Calculated properties

Compound  Symmetry  Theory  Result
Mg2SiGeAs4  I-4  PET-OMat-S (machine-learned potential)  elastic stiffness c44 38.36 GPa; VRH Poisson's ratio 0.283; aggregate compressional wave velocity VP 4.916 km s⁻¹; polycrystalline transverse sound velocity 2.704 km s⁻¹; Debye characteristic temperature from elastic data 307.5 K
intermetallic Rh2Al2Sn  P-3m1  PET-OMat-S (machine-learned potential)  elastic stiffness c44 41.09 GPa; VRH Poisson's ratio 0.335; aggregate compressional wave velocity VP 5.241 km s⁻¹; polycrystalline transverse sound velocity 2.611 km s⁻¹; Debye characteristic temperature from elastic data 338.0 K
Nb3MoRu2  P4/mmm  hybrid DFT (HSE06)  elastic stiffness c44 92.67 GPa; VRH Poisson's ratio 0.307; aggregate compressional wave velocity VP 6.307 km s⁻¹; polycrystalline transverse sound velocity 3.330 km s⁻¹; Debye characteristic temperature from elastic data 440.8 K
intermetallic SrMg6In2  P4/mmm  PET-OMat-S (machine-learned potential)  elastic stiffness c44 21.89 GPa; ω_max(Γ) of the simulation cell 230.8 cm⁻¹; VRH Poisson's ratio 0.310; aggregate compressional wave velocity VP 4.024 km s⁻¹; polycrystalline transverse sound velocity 2.112 km s⁻¹; Debye characteristic temperature from elastic data 236.7 K
PbSn2Se2Te  P3m1  PET-OMAD-S (machine-learned potential)  elastic stiffness c44 41.70 GPa; VRH Poisson's ratio 0.287; aggregate compressional wave velocity VP 3.302 km s⁻¹; polycrystalline transverse sound velocity 1.804 km s⁻¹; Debye characteristic temperature from elastic data 196.0 K
cadmium mercury zinc selenide Cd2HgZn3Se6  P3m1  PET-OMat-S (machine-learned potential)  elastic stiffness c44 17.37 GPa; VRH Poisson's ratio 0.319; aggregate compressional wave velocity VP 3.619 km s⁻¹; polycrystalline transverse sound velocity 1.865 km s⁻¹; Debye characteristic temperature from elastic data 207.7 K
BSi2As  I-42d  DFT (PBEsol)  elastic stiffness c44 102.7 GPa; VRH Poisson's ratio 0.199; empirically estimated Vickers hardness 12.69 GPa; aggregate compressional wave velocity VP 7.832 km s⁻¹; polycrystalline transverse sound velocity 4.801 km s⁻¹; Debye characteristic temperature from elastic data 624.1 K
intermetallic NbRuAl  P-6m2  hybrid DFT (HSE06)  elastic stiffness c44 -5.16 GPa
ordered In0.8Al0.2As  I-4  MACE-MPA-0 (machine-learned potential)  elastic stiffness c44 33.87 GPa; VRH Poisson's ratio 0.320; empirically estimated Vickers hardness 3.504 GPa; aggregate compressional wave velocity VP 4.168 km s⁻¹; polycrystalline transverse sound velocity 2.143 km s⁻¹; Debye characteristic temperature from elastic data 234.5 K
intermetallic BaSrAuBi  F-43m  DFT (PBEsol)  elastic stiffness c44 14.71 GPa; VRH Poisson's ratio 0.292; aggregate compressional wave velocity VP 2.769 km s⁻¹; polycrystalline transverse sound velocity 1.501 km s⁻¹; Debye characteristic temperature from elastic data 156.4 K
cadmium mercury zinc sulfide CdHgZn3S5  R3m  PET-OMAD-S (machine-learned potential)  elastic stiffness c44 21.82 GPa; VRH Poisson's ratio 0.338; aggregate compressional wave velocity VP 4.391 km s⁻¹; polycrystalline transverse sound velocity 2.174 km s⁻¹; Debye characteristic temperature from elastic data 261.6 K
intermetallic MgAuAgIn  F-43m  hybrid DFT (HSE06)  elastic stiffness c44 52.12 GPa; VRH Poisson's ratio 0.370